Computed values

## HfNSc (P-6m2)
DFT-LDA results
V/N: 14.6 Å3/atom

## Al₂Co₂GaIr (I4/mmm)
HSE results
remark: doubtful
V/N: 12.3 Å3/atom

## HgSe₂Zn (P3m1)
SevenNet-l3i5 (machine-learned potential) results
V/N: 27.2 Å3/atom

## Cu₄NbPt (F-43m), biaxial ε_∥ = +1.6%, (110) plane
WC results
V/N: 13.0 Å3/atom